Computed values

Task: estimate the PBE result for orthorhombic MoPAs (space group No. 36) (under uniaxial strain of +3.6% in the [100] direction, other dimensions fixed).
Answer: DOS near EF (about ±0.2 eV) 0.217 states/eV per atom, strain energy 16.10 meV per atom and stress along the uniaxial loading direction (positive for tension) 8.774 GPa